Calculated properties

| compound | method | remark | log10(k_des/s⁻¹) at 200 °C | log10(k_des/s⁻¹) at 300 °C | log10(k_des/s⁻¹) at 400 °C |
|---|---|---|---|---|---|
| Ni(CH2CHCH2)Cp adsorbed on Al-terminated NiAl(100) | detailed balance with unit sticking on rev-vdW-DF2 | this method missed its lab check on binding energies | -21.4 | -14.4 | -9.5 |
| HfF3 adsorbed on Si-terminated HfSi(210) (axes b < c < a) | detailed balance with unit sticking on RPBE//rev-vdW-DF2 | the same calculation in rev-vdW-DF2 missed its lab check on binding energies | -6.7 | -2.5 | 0.4 |
| AlH2(N(CH3)2) adsorbed on Al/Cu-terminated η2-CuAl(001) (axes b < c < a) | detailed balance with unit sticking on optB88-vdW//rev-vdW-DF2 | the same calculation in rev-vdW-DF2 missed its lab check on binding energies | -8.9 | -4.2 | -0.9 |
| H2O on Hf/N-terminated HfN(100) | detailed balance with unit sticking on RPBE//rev-vdW-DF2 | the same calculation in rev-vdW-DF2 missed its lab check on binding energies | 11.8 | 12.3 | 12.6 |
| HCN on Al-terminated Ni2Al3(10-11) | detailed balance with unit sticking on r2SCAN+rVV10//rev-vdW-DF2 | the same calculation in rev-vdW-DF2 missed its lab check on binding energies | -10.7 | -5.8 | -2.4 |
| cyclo-CH2CH2CH2CH2CH2CH2 adsorbed on the Al/Ru-terminated RuAl(110) surface | detailed balance with unit sticking on optB88-vdW//rev-vdW-DF2 | the same calculation in rev-vdW-DF2 missed its lab check on binding energies | 7.0 | 8.4 | 9.4 |
| ZrCl4 on the Al-terminated (110) surface of D0₂₃ ZrAl3 | detailed balance with unit sticking on RPBE//rev-vdW-DF2 | the same calculation in rev-vdW-DF2 missed its lab check on binding energies | 6.5 | 8.4 | 9.6 |
| Al(C2H5)Cl2 on the Al/Cu-terminated (101) facet of the θ phase of CuAl2 | detailed balance with unit sticking on r2SCAN+rVV10//rev-vdW-DF2 | the same calculation in rev-vdW-DF2 missed its lab check on binding energies | -0.3 | 2.7 | 4.8 |
| cyclo-CH2CHCHCH2CHCHCHCH adsorbed on Rh(100) | detailed balance with unit sticking on optB88-vdW//rev-vdW-DF2 | the same calculation in rev-vdW-DF2 missed its lab check on binding energies | -19.1 | -12.5 | -7.9 |